First-principles data

crystal & functional & remark & result \\
\hline
RhTi on amorphous ZrO2 & DFT (r2SCAN) & a learned potential made the glass; this method failed a lab check: effective work function on HfO₂ & effective work function 4.01 eV \\
Mg3Ir on amorphous ZrO2 & DFT (r2SCAN) & a learned potential made the glass; this method failed a lab check: effective work function on HfO₂ & effective work function 3.56 eV \\
Pt3Ir on amorphous HfSiO4 & DFT (r2SCAN) & a learned potential made the glass; this method failed a lab check: effective work function on HfO₂ & effective work function 5.37 eV \\
CoLa on amorphous SiO2 & DFT (r2SCAN) & a learned potential made the glass & effective work function 2.90 eV; separated-electrode WF 2.62 eV; work of separation W_sep without relaxation 2.03 J m-2 \\
AlIr electrode on amorphous alumina & DFT (r2SCAN) & a learned potential made the glass; this method failed a lab check: effective work function on HfO₂ & effective work function 4.17 eV \\
barium electrode on amorphous hafnium oxide & DFT (r2SCAN) & a learned potential made the glass; this method failed a lab check: effective work function on HfO₂ & effective work function 3.30 eV \\
Ba3Pt electrode on amorphous silica & DFT (r2SCAN) & a learned potential made the glass & effective work function 2.69 eV; separated-electrode WF 2.30 eV \\
AlCu electrode on amorphous alumina & DFT (r2SCAN) & a learned potential made the glass; this method failed a lab check: effective work function on HfO₂ & effective work function 3.93 eV \\
Ca3Co electrode on amorphous silica & DFT (r2SCAN) & a learned potential made the glass & effective work function 3.01 eV; separated-electrode WF 2.66 eV \\
NbPt electrode on amorphous zirconia & DFT (r2SCAN) & a learned potential made the glass; this method failed a lab check: effective work function on HfO₂ & effective work function 4.14 eV \\
AlRu electrode on amorphous hafnium oxide & DFT (r2SCAN) & a learned potential made the glass; this method failed a lab check: effective work function on HfO₂ & effective work function 3.80 eV \\
HfZr on amorphous Al2O3 & DFT (r2SCAN) & a learned potential made the glass; this method failed a lab check: effective work function on HfO₂ & effective work function 3.69 eV \\
Au3Ba electrode on amorphous hafnium oxide & DFT (r2SCAN) & a learned potential made the glass; this method failed a lab check: effective work function on HfO₂ & effective work function 3.52 eV \\
AlBa electrode on amorphous hafnium oxide & DFT (r2SCAN) & a learned potential made the glass; this method failed a lab check: effective work function on HfO₂ & effective work function 3.24 eV \\
Ir3Ni electrode on amorphous zirconia & DFT (r2SCAN) & a learned potential made the glass; this method failed a lab check: effective work function on HfO₂ & effective work function 4.77 eV \\
CoZr electrode on amorphous silica & DFT (r2SCAN) & a learned potential made the glass & effective work function 3.42 eV; separated-electrode WF 3.18 eV; work of separation W_sep without relaxation 2.06 J m-2 \\
Ru3Ti electrode on amorphous alumina & DFT (r2SCAN) & a learned potential made the glass; this method failed a lab check: effective work function on HfO₂ & effective work function 4.24 eV \\
lanthanum electrode on amorphous silica & DFT (r2SCAN) & a learned potential made the glass & effective work function 3.22 eV; separated-electrode WF 2.75 eV \\
Pt3Hf electrode on amorphous zirconia & DFT (r2SCAN) & a learned potential made the glass; this method failed a lab check: effective work function on HfO₂ & effective work function 4.64 eV \\
Al3Tc on amorphous SiO2 & DFT (r2SCAN) & a learned potential made the glass & effective work function 3.98 eV; separated-electrode WF 4.11 eV; work of separation W_sep without relaxation 0.770 J m-2 \\
Au3Tl electrode on amorphous zirconia & DFT (r2SCAN) & a learned potential made the glass; this method failed a lab check: effective work function on HfO₂ & effective work function 4.42 eV \\
AlPt on amorphous Al2O3 & DFT (r2SCAN) & a learned potential made the glass; this method failed a lab check: effective work function on HfO₂ & effective work function 4.29 eV \\
Pt3Ta electrode on amorphous alumina & DFT (r2SCAN) & a learned potential made the glass; this method failed a lab check: effective work function on HfO₂ & effective work function 4.64 eV \\
PtRe electrode on amorphous silica & DFT (r2SCAN) & a learned potential made the glass & effective work function 4.65 eV; separated-electrode WF 4.95 eV; work of separation W_sep without relaxation 0.497 J m-2 \\
PtSr electrode on amorphous alumina & DFT (r2SCAN) & a learned potential made the glass; this method failed a lab check: effective work function on HfO₂ & effective work function 3.35 eV \\
La3Ir on amorphous HfO2 & DFT (r2SCAN) & a learned potential made the glass; this method failed a lab check: effective work function on HfO₂ & effective work function 3.29 eV \\
Os3Ti electrode on amorphous zirconia & DFT (r2SCAN) & a learned potential made the glass; this method failed a lab check: effective work function on HfO₂ & effective work function 4.25 eV \\
AuW on amorphous ZrO2 & DFT (r2SCAN) & a learned potential made the glass; this method failed a lab check: effective work function on HfO₂ & effective work function 4.43 eV \\